Computed values

Calculations on ScLaP2 (P4/mmm, #123) with r²SCAN yield a V/N of 24 Å³/atom.

With PET-OMat-S (machine-learned potential), we obtain for SnRh3CaGe (P-6m2, #187) an elastic constant C44 of 64.15 GPa, a Poisson's ratio (Hill) of 0.304, a polycrystalline longitudinal sound velocity of 4.881 km/s, an aggregate shear-wave velocity VS of 2.590 km/s and an elastic Debye temperature θD of 322.8 K.

Calculations on AgTi2H2 (I4/mmm, #139) with HSE yield a formation energy of -0.2 eV atom⁻¹.

Calculations on PbSi7 (P3m1, #156) with SCAN+rVV10 yield an average DOS within approximately ±0.2 eV of the Fermi level of 0.143 states/eV per atom.

Calculations on AlInScN3 (P3m1, #156) with GGA-PBEsol yield an elastic constant C13 of 99.82 GPa, an elastic constant C33 of 439.1 GPa, an elastic constant C44 of 112.4 GPa, a Poisson's ratio (Hill) of 0.251, a polycrystalline longitudinal sound velocity of 8.044 km/s and an aggregate shear-wave velocity VS of 4.639 km/s.

Calculations on TiZrBSe (P-6m2, #187) with HSE yield an average DOS within approximately ±0.2 eV of the Fermi level of 0.395 states/eV per atom.

Calculations on AuNi5Sn2 (I4/mmm) with SevenNet-l3i5 (machine-learned potential) yield a Hill-averaged shear modulus GH of 41.68 GPa, a VRH Young's modulus of 113.8 GPa, an elastic constant C11 of 205.2 GPa, an elastic constant C12 of 107.5 GPa, an elastic constant C13 of 118.5 GPa and an elastic constant C33 of 170.9 GPa.

With SevenNet-0 (machine-learned potential), we obtain for Bi2MgO6 (P-31m, #162) a V/N of 13 Å³/atom.

With HSE, we obtain for ZnHgCd4Se6 (P3m1, #156) a formation energy of -0.7 eV atom⁻¹.

With r²SCAN, we obtain for Nb3TiTa2 (R-3m, #166) a calculated density of 10.52 g/cm3, an avg. NN distance rNN of 2.808 Å, a lattice constant a of 5.288 Å, a lattice constant c of 13.46 Å and an average Ti-site bond length (6 nearest neighbors) of 2.713 Å.

Calculations on MgSrSe2 (R3m, #160) with HSE12s yield a calculated minimum vertical band gap of 3.077 eV.

With MS-PBEl, we obtain for MgPt4Ba (F-43m, #216) a formation energy of -0.6 eV atom⁻¹.

Calculations on Nb4CN3 (P-3m1) with GGA-PBEsol yield a lowest ω_opt(Γ) (< 0 if imaginary) of 114.3 cm⁻¹, a phonon-limited in-plane resistivity ρab at 300 K of 17.57 uOhm cm, a ρph(300 K) along c of 33.06 uOhm cm, an electron-phonon coupling strength λ of 0.282 and a conduction-electron mean free path at 300 K of 9.546 nm.

With GGA-PBEsol, we obtain for MgGa2Te2Se2 (C2) an aggregate shear-wave velocity VS of 1.884 km/s, an elastic Debye temperature θD of 205.2 K and a hole effective mass (harmonic mean over directions) of 0.264 m0.

With GGA-PBEsol, we obtain for PbNa2Se2 (P-3m1, #164) a static k value of 32.

With GGA-PBEsol, we obtain for BiYNa2Te4 (P2/m, #10) (-2% biaxial strain in the (100) plane) a lowest ω_opt(Γ) (< 0 if imaginary) of 33.61 cm⁻¹, a mean high-frequency relative permittivity of 10.32 and an orientationally averaged refractive index in the long-wavelength limit of 3.212.

Calculations on TlCdInI2Br4 (C2) with GGA-PBEsol yield an effective mass of electrons of 0.73 m0.

With GGA-PBEsol, we obtain for NbTi3 (Cmcm, #63) (remark: doubtful) an electrical resistivity at 300 K of 109 uOhm cm.

Calculations on TaLuSe4 (C2/c, #15) with PET-OMat-S (machine-learned potential) yield a V/N of 25 Å³/atom.

With SevenNet-l3i5 (machine-learned potential), we obtain for Cu4Tl2KRbTe4 (C2/m, #12) a bulk modulus of 28 GPa.

Calculations on NaBa2AgBr6 (R3) (at 2 GPa) with AM05 (remark: doubtful: it relaxed to a cell whose proportions differ from the given one's by over 8%) yield a V/N of 31 Å³/atom.

With HSE06+D3(BJ), we obtain for Cu2Si2S3O3 (Pmm2, #25) (remark: doubtful) a calculated E_gap of 1.1 eV.

Calculations on Ti2HfZn (I4/mmm) (on the lattice of Ti2NbZn) with r²SCAN yield an avg. NN distance rNN of 2.804 Å and an average Hf-site bond length (12 nearest neighbors) of 2.851 Å.

Calculations on Rh2Pt (P-3m1, #164) with LDA yield a V/N of 14 Å³/atom.